Relaxed structures from a DFT study of C on Si's site near the interface of SiO2 on Si(001) (model 3)

They can include metastable forms and reference structures, such as a clean host or a free molecule. Learned potentials proposed many of the starting structures, and made any amorphous part.

A periodic cell (CH6O69Si132, charge -2), relaxed in r2SCAN:
208
Lattice="10.8886 0 0 0 10.8886 0 0.5359 0.1607 30.0152" pbc="T T T"
Si 3.91 9.57 0.022
O 8.288 2.861 0.134
Si 6.965 1.919 0.479
Si 1.69 7.259 0.456
Si 1.282 1.325 0.596
Si 4.369 4.173 0.666
O 5.185 8.847 0.686
Si 9.133 9.112 0.694
Si 9.475 3.795 0.784
Si 7.628 7.264 0.798
Si 2.956 0.136 1.709
Si 8.102 0.084 1.757
Si 2.821 5.563 1.774
Si 0.128 8.297 1.898
Si 8.471 5.491 2.027
Si 5.825 8.097 1.999
Si 0.077 2.632 2.096
Si 5.682 2.948 2.132
Si 4.266 1.43 3.241
Si 1.506 4.155 3.232
Si 4.243 6.825 3.231
Si 1.561 9.671 3.181
Si 9.532 1.279 3.314
Si 6.931 9.653 3.348
Si 9.816 6.864 3.365
Si 7.041 4.258 3.451
Si 2.868 2.782 4.602
Si 2.883 8.243 4.563
Si 8.353 8.241 4.644
Si 0.13 10.906 4.634
Si 5.559 0.082 4.696
Si 8.327 2.753 4.71
Si 0.217 5.469 4.712
Si 5.579 5.554 4.721
Si 1.475 1.428 5.983
Si 4.224 4.129 6.023
Si 1.57 6.875 6.016
Si 4.198 9.574 6.016
Si 6.937 1.427 6.065
Si 9.706 4.106 6.054
Si 6.963 6.917 6.051
Si 9.696 9.557 6.051
Si 2.823 0.043 7.355
Si 8.316 0.042 7.396
Si 0.151 2.752 7.42
Si 5.572 2.781 7.406
Si 2.888 5.496 7.4
Si 8.31 5.481 7.37
Si 0.155 8.183 7.387
Si 5.57 8.247 7.41
Si 4.187 1.407 8.726
Si 9.675 6.82 8.746
Si 9.655 1.398 8.792
Si 1.517 4.122 8.763
Si 6.952 4.132 8.766
Si 4.231 6.856 8.79
Si 1.489 9.561 8.754
Si 6.931 9.599 8.777
Si 5.529 0.076 10.106
Si 2.869 2.756 10.119
Si 8.281 2.759 10.149
Si 5.596 5.479 10.135
Si 11.023 5.452 10.112
Si 2.841 8.214 10.132
Si 8.291 8.175 10.07
Si 11.01 10.896 10.13
Si 1.512 1.374 11.47
Si 6.86 1.422 11.516
Si 4.237 4.106 11.499
Si 9.667 4.112 11.506
Si 1.495 6.797 11.487
Si 6.963 6.839 11.495
Si 9.614 9.514 11.457
Si 4.179 9.615 11.488
Si 11.041 2.717 12.81
Si 2.894 5.456 12.848
Si 10.936 8.107 12.799
Si 5.561 8.237 12.774
Si 8.199 10.851 12.766
Si 8.305 5.467 12.876
Si 2.833 10.94 12.907
Si 5.529 2.784 12.958
Si 9.587 1.314 14.034
Si 1.407 9.459 14.101
Si 1.549 4.049 14.188
Si 4.261 6.901 14.169
Si 6.863 9.533 14.229
Si 6.949 4.167 14.304
Si 9.63 6.803 14.303
Si 4.161 1.418 14.37
Si 10.832 10.737 15.371
Si 8.344 2.667 15.482
Si 11.072 5.38 15.535
Si 2.785 8.177 15.476
Si 5.729 5.744 15.622
Si 8.201 8.172 15.634
Si 5.545 10.897 15.659
Si 2.983 2.96 15.761
O 0.972 0.834 16.191
Si 10.053 3.657 16.741
Si 4.177 4.62 16.843
Si 1.754 6.554 16.833
Si 7.231 1.155 16.899
Si 3.971 9.605 16.879
Si 9.341 9.737 16.883
Si 0.731 2.007 17.279
O 2.253 2.602 17.256
Si 6.856 7.101 17.269
O 2.983 5.618 17.4
O 8.305 10.906 17.432
H 3.062 10.538 17.605
O 4.974 4.022 18.142
H 9.613 4.073 18.086
O 1.015 7.189 18.145
O 6.726 2.012 18.206
O 9.941 8.986 18.229
Si 5.304 8.481 18.404
O 11.073 1.278 18.632
Si 6.255 3.399 18.893
Si 10.576 7.656 18.92
O 7.495 4.452 18.995
O 9.508 6.426 18.967
Si 7.932 6.022 19.182
O 5.91 9.758 19.278
O 4.701 7.461 19.57
Si 10.851 1.191 20.227
O 5.762 3.077 20.385
O 11.048 8.064 20.417
O 9.288 1.127 20.714
O 4.64 0.723 20.84
O 0.639 2.515 20.816
O 7.716 6.33 20.793
Si 5.601 10.316 20.769
O 0.649 10.698 20.751
O 3.224 2.866 21.184
Si 4.519 7.576 21.183
Si 4.71 2.277 21.303
Si 10.909 9.344 21.389
O 6.999 10.774 21.41
O 1.531 4.877 21.475
O 3.005 7.162 21.571
O 4.872 9.114 21.59
O 9.32 9.575 21.635
Si 1.743 3.267 21.709
Si 8.544 10.989 21.745
O 5.487 6.585 22.016
Si 7.011 6.092 22.247
Si 2.272 5.979 22.401
O 7.055 4.522 22.699
O 5.309 2.454 22.801
O 0.751 9.074 22.797
O 1.445 2.782 23.217
O 3.396 5.095 23.165
O 8.618 0.608 23.267
O 1.249 6.613 23.48
O 7.645 6.987 23.457
Si 6.286 3.437 23.651
H 1.925 3.14 23.975
Si 0.611 8.008 24.006
O 9.949 7.8 24.36
O 7.281 2.486 24.504
Si 8.105 1.1 24.713
O 5.389 4.305 24.681
Si 3.914 4.954 24.683
Si 8.516 7.236 24.817
O 3.947 6.441 25.286
O 1.37 8.555 25.303
O 2.844 3.982 25.397
O 7.16 10.832 25.418
O 9.458 1.397 25.546
O 8.708 5.791 25.535
O 5.383 8.638 25.668
O 7.88 8.343 25.86
H 2.976 10.42 25.858
Si 6.704 9.452 26.171
O 0.98 2.499 26.392
Si 4.529 7.443 26.407
Si 2.216 9.319 26.454
Si 10.303 2.166 26.703
Si 2.315 3.362 26.819
O 9.511 3.569 26.933
Si 9.085 5.138 26.98
O 3.256 8.207 27.072
O 5.435 6.517 27.393
O 3.486 2.526 27.484
O 10.377 5.971 27.53
O 5.645 3.767 27.555
O 1.199 9.944 27.55
O 1.832 4.648 27.692
O 6.294 9.809 27.766
O 10.339 1.1 27.931
O 7.763 5.314 27.887
O 4.912 0.738 27.95
Si 6.156 5.205 28.095
Si 4.986 2.456 28.389
C 5.268 10.467 28.433
Si 0.716 5.494 28.496
Si 11.072 10.685 28.576
O 9.979 9.609 29.099
O 6.549 2.015 29.181
O 1.443 6.764 29.175
H 7.708 7.198 29.426
H 2.166 2.368 29.491
O 10.929 4.53 29.584
O 5.809 5.299 29.682
O 4.31 3.111 29.764
O 0.953 0.257 29.917
O 3.279 8.559 29.884

A periodic cell (CH6O69Si132, charge -1, net moment 1 μB), relaxed in r2SCAN:
208
Lattice="10.8886 0 0 0 10.8886 0 0.5359 0.1607 30.0152" pbc="T T T"
O 8.293 2.845 0.135
Si 1.686 7.248 0.44
Si 6.966 1.903 0.459
Si 1.274 1.325 0.575
Si 4.359 4.146 0.641
O 5.174 8.862 0.706
Si 9.127 9.106 0.67
Si 9.473 3.792 0.768
Si 7.616 7.259 0.773
Si 2.95 0.133 1.678
Si 8.102 0.075 1.745
Si 2.818 5.548 1.754
Si 0.124 8.292 1.881
Si 8.462 5.489 2.006
Si 5.824 8.09 1.989
Si 0.077 2.634 2.082
Si 5.68 2.934 2.114
Si 4.261 1.42 3.218
Si 1.505 4.151 3.218
Si 4.245 6.807 3.211
Si 1.563 9.665 3.156
Si 9.538 1.271 3.294
Si 9.814 6.856 3.344
Si 6.933 9.645 3.337
Si 7.04 4.246 3.427
Si 2.883 8.234 4.542
Si 2.872 2.774 4.585
Si 8.354 8.235 4.633
Si 0.142 10.902 4.615
Si 5.558 0.079 4.678
Si 8.33 2.747 4.691
Si 0.215 5.466 4.696
Si 5.582 5.54 4.703
Si 1.478 1.423 5.968
Si 6.935 1.423 6.046
Si 4.228 4.12 6.008
Si 9.705 4.104 6.037
Si 1.569 6.87 5.998
Si 6.96 6.905 6.03
Si 4.2 9.568 5.996
Si 9.707 9.554 6.03
Si 2.826 0.043 7.346
Si 8.318 0.041 7.381
Si 0.155 2.749 7.408
Si 5.578 2.775 7.398
Si 2.889 5.494 7.388
Si 8.31 5.478 7.363
Si 0.165 8.182 7.377
Si 5.574 8.239 7.393
Si 4.195 1.402 8.719
Si 9.682 6.818 8.734
Si 1.492 9.56 8.748
Si 9.662 1.393 8.78
Si 1.52 4.118 8.752
Si 6.952 4.128 8.76
Si 4.239 6.851 8.778
Si 6.934 9.591 8.76
Si 5.543 0.07 10.106
Si 2.873 2.753 10.122
Si 5.6 5.477 10.139
Si 11.028 5.45 10.112
Si 2.846 8.209 10.134
Si 8.292 8.174 10.074
Si 11.019 10.898 10.133
Si 8.287 2.756 10.151
Si 1.515 1.376 11.478
Si 6.867 1.418 11.516
Si 4.242 4.105 11.505
Si 9.675 4.11 11.51
Si 1.496 6.797 11.488
Si 6.964 6.837 11.499
Si 9.621 9.514 11.458
Si 4.194 9.607 11.491
Si 11.049 2.718 12.832
Si 10.945 8.106 12.813
Si 5.573 8.233 12.794
Si 8.203 10.851 12.786
Si 2.897 5.46 12.868
Si 8.312 5.466 12.894
Si 2.841 10.94 12.92
Si 5.542 2.783 12.971
Si 9.591 1.318 14.052
Si 1.415 9.458 14.115
Si 1.55 4.055 14.212
Si 4.272 6.897 14.188
Si 6.873 9.531 14.249
Si 6.954 4.168 14.322
Si 9.641 6.804 14.319
Si 4.177 1.414 14.384
Si 10.848 10.744 15.395
Si 8.352 2.672 15.512
Si 2.793 8.176 15.5
Si 11.077 5.383 15.567
Si 5.739 5.747 15.65
Si 8.214 8.176 15.659
Si 5.556 10.896 15.682
Si 2.994 2.959 15.784
O 0.994 0.855 16.184
Si 10.067 3.655 16.775
Si 7.24 1.156 16.928
Si 4.187 4.618 16.868
Si 1.76 6.558 16.865
Si 3.976 9.611 16.897
Si 9.36 9.74 16.912
Si 0.747 2.002 17.302
O 2.267 2.603 17.274
Si 6.867 7.109 17.294
O 2.989 5.616 17.413
O 8.319 10.909 17.442
H 3.06 10.553 17.602
H 9.625 4.072 18.117
O 6.733 2.013 18.226
O 4.987 4.018 18.157
O 1.024 7.195 18.17
O 9.955 8.986 18.247
Si 5.308 8.492 18.425
O 11.082 1.247 18.629
Si 6.266 3.401 18.919
O 7.507 4.456 18.992
O 9.516 6.429 18.977
Si 10.585 7.659 18.954
Si 7.943 6.021 19.207
O 5.909 9.776 19.278
O 4.704 7.467 19.573
Si 10.861 1.19 20.235
O 5.774 3.086 20.406
O 11.051 8.071 20.444
O 9.296 1.132 20.706
O 4.643 0.737 20.841
O 0.651 2.53 20.782
O 7.716 6.33 20.805
Si 5.603 10.331 20.778
O 0.659 10.703 20.767
O 3.228 2.882 21.169
Si 4.516 7.586 21.192
Si 4.709 2.289 21.317
Si 10.913 9.356 21.418
O 7.006 10.784 21.402
O 1.531 4.892 21.456
O 2.998 7.178 21.566
O 4.873 9.125 21.588
O 9.324 9.589 21.647
Si 1.745 3.283 21.692
Si 8.548 0.117 21.751
O 5.485 6.593 22.014
Si 7.005 6.097 22.264
Si 2.266 5.99 22.394
O 7.045 4.527 22.708
O 5.296 2.463 22.816
O 0.753 9.085 22.822
O 3.394 5.105 23.149
O 1.436 2.789 23.192
O 8.615 0.643 23.262
O 1.242 6.617 23.474
O 7.635 6.999 23.463
Si 6.275 3.446 23.668
H 1.906 3.144 23.959
Si 0.605 8.005 24.021
O 9.942 7.794 24.362
O 7.269 2.496 24.518
Si 8.089 1.105 24.716
O 5.375 4.322 24.687
Si 3.899 4.968 24.673
Si 8.505 7.246 24.827
O 3.927 6.456 25.273
O 1.357 8.537 25.326
O 2.82 3.995 25.372
O 7.147 10.827 25.392
O 8.688 5.793 25.536
O 9.44 1.395 25.555
O 5.38 8.636 25.68
H 2.972 10.408 25.842
O 7.877 8.351 25.868
Si 6.697 9.462 26.184
O 0.96 2.51 26.371
Si 4.521 7.442 26.405
Si 2.218 9.315 26.458
Si 10.29 2.171 26.698
Si 2.291 3.377 26.794
O 9.5 3.573 26.938
Si 9.063 5.139 26.978
O 3.253 8.204 27.085
O 5.412 6.491 27.383
O 3.456 2.557 27.477
O 10.343 5.983 27.542
O 5.644 3.735 27.552
O 1.21 9.952 27.56
O 1.805 4.668 27.662
O 6.336 9.846 27.765
O 4.851 0.745 27.934
O 10.344 1.111 27.934
O 7.743 5.306 27.89
Si 6.136 5.182 28.079
Si 4.964 2.418 28.363
Si 0.696 5.501 28.479
C 5.279 10.477 28.451
Si 11.07 10.69 28.568
O 9.975 9.608 29.086
O 6.553 1.985 29.177
O 1.424 6.767 29.171
H 7.688 7.187 29.406
H 2.152 2.359 29.464
O 10.934 4.528 29.581
O 5.788 5.283 29.671
O 4.31 3.069 29.763
O 0.931 0.251 29.93
O 3.283 8.541 29.898
Si 4.451 9.725 30.001

A periodic cell (CH6O69Si132), relaxed in r2SCAN:
208
Lattice="10.8886 0 0 0 10.8886 0 0.5359 0.1607 30.0152" pbc="T T T"
O 8.218 2.917 0.14
O 2.794 8.306 0.078
Si 6.925 1.964 0.532
Si 1.641 7.194 0.527
Si 1.254 1.309 0.622
Si 4.377 4.244 0.638
Si 3.929 9.379 0.586
Si 7.411 7.42 0.72
Si 9.062 9.16 0.672
Si 9.39 3.887 0.77
Si 8.061 0.134 1.757
Si 2.785 5.544 1.809
Si 2.844 0.145 1.897
Si 0.04 8.3 1.893
Si 5.554 8.268 1.893
Si 8.305 5.608 1.955
Si 10.889 2.676 2.065
Si 5.606 2.982 2.151
Si 1.442 4.157 3.238
Si 4.171 6.865 3.236
Si 9.478 1.333 3.313
Si 4.197 1.485 3.31
Si 9.701 6.886 3.337
Si 1.429 9.66 3.258
Si 6.813 9.7 3.281
Si 6.972 4.312 3.434
Si 2.794 2.821 4.646
Si 2.803 8.254 4.595
Si 8.243 8.284 4.605
Si 5.505 0.115 4.71
Si 10.925 0.055 4.666
Si 8.265 2.807 4.699
Si 0.131 5.498 4.682
Si 5.513 5.592 4.717
Si 1.411 1.447 6.003
Si 4.163 4.172 6.033
Si 1.485 6.883 6.017
Si 6.896 6.947 6.04
Si 4.14 9.6 6.019
Si 9.596 9.582 6.04
Si 6.886 1.465 6.06
Si 9.65 4.139 6.051
Si 2.77 0.072 7.369
Si 8.251 0.079 7.407
Si 5.52 2.813 7.407
Si 10.984 2.782 7.428
Si 2.821 5.527 7.412
Si 8.255 5.518 7.369
Si 10.974 8.214 7.378
Si 5.517 8.271 7.412
Si 4.147 1.433 8.732
Si 9.629 6.845 8.747
Si 9.613 1.419 8.797
Si 1.47 4.14 8.772
Si 6.905 4.159 8.764
Si 4.186 6.879 8.791
Si 1.432 9.582 8.752
Si 6.878 9.62 8.779
Si 5.496 0.1 10.119
Si 2.83 2.778 10.137
Si 5.555 5.503 10.145
Si 10.982 5.477 10.121
Si 2.796 8.238 10.14
Si 8.248 8.203 10.086
Si 10.975 10.922 10.144
Si 8.243 2.786 10.157
Si 1.48 1.393 11.488
Si 6.835 1.441 11.521
Si 4.21 4.125 11.514
Si 9.639 4.13 11.517
Si 1.461 6.816 11.49
Si 6.929 6.855 11.505
Si 9.587 9.534 11.47
Si 4.153 9.629 11.496
Si 11.016 2.736 12.838
Si 10.92 8.122 12.817
Si 5.544 8.256 12.793
Si 8.173 10.877 12.792
Si 2.81 0.07 12.927
Si 2.867 5.484 12.868
Si 8.283 5.486 12.899
Si 5.519 2.8 12.975
Si 9.566 1.332 14.063
Si 1.397 9.465 14.118
Si 1.529 4.072 14.206
Si 4.254 6.913 14.185
Si 6.852 9.547 14.249
Si 6.939 4.177 14.327
Si 9.626 6.812 14.321
Si 4.164 1.422 14.381
Si 10.842 10.759 15.396
Si 8.337 2.686 15.53
Si 2.788 8.194 15.501
Si 11.062 5.391 15.574
Si 5.73 5.763 15.639
Si 8.218 8.202 15.646
Si 5.539 10.904 15.689
Si 3 2.984 15.755
O 1.013 0.875 16.145
Si 10.071 3.649 16.786
Si 7.226 1.159 16.934
Si 4.185 4.633 16.859
Si 1.761 6.569 16.85
Si 3.975 9.609 16.919
Si 9.361 9.757 16.921
O 2.291 2.622 17.25
Si 0.78 2.009 17.278
Si 6.88 7.113 17.261
O 2.985 5.625 17.406
O 8.313 10.92 17.447
H 3.063 10.54 17.641
O 4.972 4.016 18.148
H 9.655 4.044 18.143
O 6.704 1.996 18.239
O 1.04 7.228 18.151
O 9.948 8.996 18.259
Si 5.34 8.48 18.421
O 11.185 1.235 18.617
Si 6.252 3.4 18.907
O 7.504 4.444 18.945
O 9.538 6.417 18.917
Si 10.594 7.659 18.934
Si 7.966 6.005 19.141
O 5.963 9.748 19.284
O 4.766 7.436 19.572
Si 10.929 1.14 20.207
O 5.772 3.111 20.408
O 11.063 8.031 20.436
O 9.343 1.044 20.59
O 7.76 6.304 20.744
O 0.675 2.467 20.838
Si 5.673 10.289 20.789
O 0.729 10.656 20.75
O 4.741 0.711 20.862
O 3.262 2.791 21.244
Si 4.588 7.546 21.189
Si 4.769 2.259 21.339
Si 10.993 9.313 21.417
O 7.083 10.698 21.436
O 1.605 4.822 21.508
O 3.084 7.096 21.569
O 4.923 9.088 21.593
Si 1.779 3.209 21.742
O 9.419 9.567 21.718
Si 8.631 10.977 21.702
O 5.568 6.57 22.026
Si 7.09 6.055 22.207
Si 2.374 5.915 22.417
O 7.131 4.492 22.671
O 5.39 2.436 22.83
O 0.886 9.024 22.794
O 8.76 0.763 23.153
O 3.494 5.038 23.198
O 1.461 2.744 23.255
O 7.788 6.937 23.387
O 1.396 6.564 23.523
Si 6.373 3.433 23.655
H 1.974 3.082 23.997
Si 0.758 7.965 24.009
O 10.1 7.715 24.342
O 7.379 2.504 24.522
Si 8.239 1.135 24.621
O 5.5 4.315 24.698
Si 4.015 4.937 24.716
Si 8.662 7.147 24.737
O 7.313 10.782 25.21
O 4.027 6.43 25.322
O 1.496 8.532 25.316
O 9.569 1.375 25.508
O 2.972 3.968 25.479
O 8.791 5.717 25.496
O 5.503 8.633 25.57
O 8.024 8.278 25.749
Si 6.884 9.404 25.934
H 2.994 10.486 25.901
O 1.083 2.458 26.408
Si 4.648 7.473 26.377
Si 2.297 9.329 26.471
Si 10.394 2.135 26.681
Si 2.412 3.307 26.859
O 9.593 3.528 26.935
Si 9.182 5.101 26.949
O 3.427 8.292 27.081
O 5.582 6.593 27.383
O 5.424 0.828 27.53
O 3.587 2.411 27.5
O 5.717 3.847 27.535
O 10.501 5.927 27.454
O 6.557 9.784 27.572
O 1.254 9.875 27.593
O 1.921 4.545 27.801
O 10.406 1.07 27.91
O 7.879 5.321 27.893
Si 6.266 5.273 28.094
C 5.684 10.626 28.082
Si 5.065 2.558 28.356
Si 0.779 5.459 28.493
Si 11.109 10.651 28.571
O 9.968 9.617 29.088
O 6.489 2.026 29.241
O 1.499 6.741 29.174
O 5.106 10.269 29.183
H 7.657 7.339 29.304
H 2.247 2.327 29.539
O 10.889 4.58 29.591
O 4.317 3.225 29.691
O 5.878 5.35 29.682
O 0.968 0.226 29.929

A periodic cell (CH6O69Si132), relaxed in r2SCAN:
208
Lattice="10.8886 0 0 0 10.8886 0 0.5359 0.1607 30.0152" pbc="T T T"
O 8.216 2.627 0.143
O 2.875 8.243 0.078
Si 1.733 7.127 0.548
Si 4.004 9.39 0.515
Si 4.426 4.046 0.627
Si 1.286 1.29 0.675
Si 7.147 1.469 0.693
Si 9.333 3.708 0.75
Si 7.459 7.363 0.729
Si 9.154 9.072 0.709
Si 2.848 5.41 1.796
Si 2.853 0.047 1.91
Si 8.297 5.482 1.92
Si 0.123 8.192 1.915
Si 5.593 8.235 1.875
Si 8.291 10.825 2.036
Si 10.892 2.616 2.104
Si 5.675 2.724 2.059
Si 4.235 6.777 3.207
Si 4.215 1.369 3.321
Si 1.469 4.09 3.253
Si 9.721 6.765 3.311
Si 1.471 9.569 3.291
Si 6.979 4.146 3.377
Si 6.845 9.561 3.374
Si 9.615 1.259 3.465
Si 2.855 8.152 4.594
Si 8.285 8.15 4.641
Si 5.532 0.026 4.744
Si 2.831 2.742 4.65
Si 8.294 2.728 4.733
Si 0.16 5.426 4.697
Si 5.553 5.471 4.683
Si 0.142 10.843 4.762
Si 4.192 4.099 6.036
Si 1.515 6.815 6.027
Si 6.931 6.817 6.048
Si 4.171 9.507 6.039
Si 1.488 1.374 6.057
Si 6.91 1.388 6.086
Si 9.681 4.071 6.071
Si 9.63 9.489 6.066
Si 0.132 2.712 7.445
Si 5.55 2.751 7.423
Si 8.294 5.438 7.403
Si 2.852 5.459 7.42
Si 11.014 8.143 7.405
Si 5.556 8.177 7.413
Si 2.829 10.883 7.41
Si 8.283 10.891 7.422
Si 4.188 1.374 8.759
Si 9.641 1.357 8.809
Si 1.496 4.083 8.787
Si 6.931 4.095 8.789
Si 4.21 6.817 8.803
Si 9.66 6.785 8.771
Si 1.462 9.524 8.778
Si 6.903 9.547 8.786
Si 11.015 5.426 10.142
Si 8.277 8.152 10.101
Si 5.534 10.932 10.136
Si 2.86 2.728 10.151
Si 8.274 2.73 10.175
Si 5.584 5.454 10.161
Si 2.829 8.186 10.158
Si 11.005 10.875 10.162
Si 1.503 1.357 11.505
Si 6.86 1.399 11.537
Si 4.23 4.088 11.527
Si 9.661 4.091 11.534
Si 1.485 6.777 11.51
Si 6.948 6.819 11.521
Si 9.607 9.496 11.481
Si 4.176 9.591 11.512
Si 10.941 8.095 12.827
Si 5.566 8.228 12.812
Si 8.198 10.843 12.805
Si 11.045 2.712 12.854
Si 2.894 5.453 12.885
Si 8.306 5.458 12.914
Si 2.835 10.93 12.943
Si 5.544 2.776 12.985
Si 9.583 1.315 14.065
Si 1.41 9.446 14.128
Si 1.548 4.059 14.228
Si 4.268 6.894 14.204
Si 6.95 4.167 14.342
Si 9.64 6.801 14.333
Si 6.868 9.533 14.263
Si 4.181 1.415 14.39
Si 10.859 10.757 15.398
Si 8.358 2.679 15.526
Si 2.794 8.177 15.514
Si 11.083 5.396 15.587
Si 5.75 5.766 15.665
Si 8.234 8.198 15.661
Si 5.561 10.91 15.694
Si 3.022 2.979 15.776
O 1.024 0.887 16.136
Si 10.078 3.662 16.783
Si 7.248 1.171 16.943
Si 4.202 4.635 16.881
Si 1.77 6.568 16.89
Si 3.971 9.63 16.896
Si 9.377 9.766 16.92
Si 0.782 2.022 17.267
O 2.301 2.618 17.265
Si 6.883 7.146 17.289
O 2.996 5.62 17.432
O 8.326 10.922 17.454
H 3.053 10.565 17.605
H 9.65 4.057 18.137
O 6.756 2.037 18.241
O 5.001 4.03 18.167
O 1.049 7.219 18.198
O 9.973 9.012 18.254
Si 5.328 8.541 18.413
O 11.142 1.254 18.592
Si 6.298 3.437 18.917
O 7.532 4.499 18.975
O 9.54 6.46 18.986
Si 10.605 7.692 18.968
Si 7.961 6.065 19.192
O 5.92 9.841 19.253
O 4.738 7.522 19.574
Si 10.904 1.245 20.188
O 5.834 3.145 20.42
O 11.055 8.127 20.46
O 9.326 1.194 20.606
O 0.685 2.595 20.734
Si 5.624 10.408 20.749
O 4.663 0.813 20.825
O 7.717 6.392 20.786
O 0.694 10.77 20.761
O 3.267 2.976 21.125
Si 4.537 7.674 21.183
Si 4.737 2.361 21.3
O 1.576 4.968 21.439
Si 10.936 9.431 21.411
O 7.032 10.86 21.364
O 3.015 7.272 21.547
Si 1.778 3.355 21.636
O 4.892 9.212 21.573
Si 8.577 0.219 21.68
O 9.352 9.688 21.658
O 5.502 6.699 22.034
Si 7.019 6.185 22.247
Si 2.291 6.081 22.371
O 7.034 4.621 22.705
O 5.289 2.544 22.816
O 0.786 9.171 22.815
O 1.486 2.859 23.145
O 8.66 0.854 23.151
O 3.43 5.251 23.172
O 7.677 7.075 23.445
O 1.261 6.688 23.454
Si 6.264 3.54 23.651
H 1.951 3.261 23.886
Si 0.647 8.083 24
O 9.991 7.865 24.36
O 7.276 2.615 24.509
Si 8.094 1.218 24.609
O 5.367 4.392 24.698
Si 3.944 5.141 24.688
Si 8.547 7.333 24.799
O 7.146 10.904 25.186
O 4.096 6.617 25.314
O 1.421 8.599 25.301
O 2.811 4.227 25.411
O 9.409 1.429 25.528
O 8.703 5.894 25.552
O 7.933 8.462 25.821
O 5.434 8.863 25.959
H 2.959 10.497 25.953
O 0.891 2.612 26.226
Si 6.848 9.642 26.171
Si 4.565 7.601 26.514
Si 2.198 9.366 26.491
Si 10.248 2.222 26.649
Si 2.184 3.467 26.692
O 9.458 3.619 26.914
Si 9.065 5.197 26.968
O 3.226 8.267 27.149
O 3.334 2.489 27.288
O 5.553 3.93 27.47
O 5.426 6.656 27.529
O 10.357 5.996 27.576
O 1.123 9.938 27.562
O 6.887 10.245 27.716
O 5.566 1.228 27.837
O 1.777 4.605 27.761
O 10.383 1.185 27.898
O 7.741 5.342 27.889
Si 4.751 2.636 28.059
Si 6.144 5.314 28.114
C 6.138 0.179 28.57
Si 0.655 5.461 28.553
Si 11.042 10.744 28.572
O 5.108 10.303 29.144
O 9.923 9.718 29.15
O 1.432 6.68 29.275
H 7.697 7.309 29.31
O 7.01 0.672 29.528
O 4.481 2.997 29.615
O 10.812 4.442 29.565
H 2.318 2.376 29.662
O 5.838 5.253 29.712
O 0.968 0.296 29.894
